Calculated properties

crystal  symmetry  system  theory  remark  result
Mg3Si2  P43212, #96  (100) surface, 5.2 Å film  HSE  -  calculated energy gap 0.00 eV
Cr3Si4  I4/mmm, #139  (110) surface, 6.4 Å film  HSE  -  DOS within ~0.2 eV of EF 0.256 states/eV per atom
Mo8AlCdGe2C4  Imm2, #44  -  GGA-PBEsol  -  bulk elastic modulus 212 GPa
YZnGa3  I4mm, #107  (100) surface, 12.5 Å film  LDA  -  DOS within ~0.2 eV of EF 0.288 states/eV per atom
SbSeCl  P63mc, #186  sheet, 2 layers  PET-MAD-S 1.6+D3(BJ) (machine-learned potential)  -  cleavage energy Ecl 0.33 J/m^2
Fe2Ir  C2/m, #12  -  HSE  -  DOS within ~0.2 eV of EF 0.363 states/eV per atom; spin polarization near the Fermi level -24.34 %; max. atomic spin moment ms 3.310 μB
TiVGe  Pnma, #62  (100) surface, 13.2 Å film  r²SCAN  doubtful: the cells may be in different spin or electronic states, so their differences needn't come from the stated change  surface energy γ 2.82 J/m^2
Hf2Ir2Co2InGa  P-4m2, #115  -  r²SCAN  -  DOS within ~0.4 eV of EF 0.300 states/eV per atom; spin polarization near the Fermi level 71.33 %; max. atomic spin moment ms 1.329 μB
γ2-Mn5Al8  -  tungsten substitutional on manganese (next to 7 Al and 5 Mn), 1 in 10  GGA-PBEsol  -  DOS within ~0.4 eV of EF 0.670 states/eV per atom; spin polarization near the Fermi level -3.76 %; net spin magnetic moment per cell 0.991 μB; max. atomic spin moment ms 0.897 μB
WV2IrO8  Imm2, #44  -  vdW-DF-C09  -  calculated energy gap 0.00 eV
In8GaSi  P1, #1  -  GGA-PBEsol  -  mean separation ⟨d⟩ between silicon and its 12 closest neighbors 3.263 Å
TiTa2NbC4  P4/mmm, #123  neutral niobium antisite on the titanium site, 32-atom cell  GGA-PBEsol  -  DOS within ~0.4 eV of EF 0.321 states/eV per atom